| Compound | Symmetry | Case | Theory | Remark | Result |
|---|---|---|---|---|---|
| C2 Si1 Ti1 | R3m | under biaxial strain of -1.5% in the (0001) plane | PET-OMat-S+D3(BJ) (machine-learned potential) | - | lowest Γ-point phonon frequency excluding acoustic modes (imaginary reported as negative) 146.1 cm⁻¹ |
| Al4 As1 P3 | P-43m | under biaxial strain of +0.75% in the (111) plane | PBEsol | - | lowest Γ-point phonon frequency excluding acoustic modes (imaginary reported as negative) 115.1 cm⁻¹ |
| Ag1 Cu1 In2 Pt4 | P4/mmm | - | MACE-MPA-0 (machine-learned potential) | without LO-TO splitting | ω<sub>max</sub>(Γ) 180 cm⁻¹ |
| SnSiO4 | F-43m | at 0.5 GPa | PBEsol | doubtful | directional harmonic mean hole mass ⟨1/m<sub>h</sub>*⟩⁻¹ 2.512 m_0 |
| GeSi3 | P-4m2 | - | MACE-MPA-0 (machine-learned potential) | - | G<sub>Hill</sub> 45.68 GPa; VRH Young's modulus 115.1 GPa; C<sub>11</sub> 150.7 GPa; C<sub>12</sub> 27.99 GPa; C<sub>13</sub> 59.93 GPa; C<sub>33</sub> 122.3 GPa |
| C3 Si2 Ti1 | I-4m2 | under biaxial strain of +1% in the (001) plane | LDA | - | mean atomic volume 11 Å³ per atom |
| Ge1 Ir4 Si1 | P-6m2 | - | PBEsol | - | density ρ 17.31 g/cc; average nearest-neighbor distance ⟨d<sub>NN</sub>⟩ 2.511 Å; a-axis length 4.196 Å; c lattice constant 5.473 Å; mean first-shell distance at the Ir site 2.732 Å |
| Cd1 O2 Zn1 | P3m1 | under uniaxial strain of -0.75% in the [0001] direction | PBEsol | - | a-axis length 3.396 Å; c lattice constant 16.74 Å; density ρ 6.249 g/cc; average nearest-neighbor distance ⟨d<sub>NN</sub>⟩ 2.046 Å; minimum distance from Zn to its nearest neighbors 1.942 Å; maximum first-shell bond length around zinc 2.034 Å |
| Cd1 Se2 Zn1 | P-4m2 | under biaxial strain of +1% in the (001) plane | Stillinger-Weber (force field) | - | mean atomic volume 25 Å³ per atom |
| As2 Be2 Mg1 | P-3m1 | - | MACE-MPA-0 (machine-learned potential) | - | bulk elastic modulus 81 GPa |
| Hf2 La1 O7 Sc1 | C2 | C2-ordered, unlike-pair fraction 100% | revPBE | - | mean atomic volume 17 Å³ per atom |
| Heusler Ru<sub>2</sub>FeSi | - | with the lattice vectors of Ru<sub>2</sub>GeSi | RPBE | - | total magnetic moment per atom 1.0 μ_B/atom |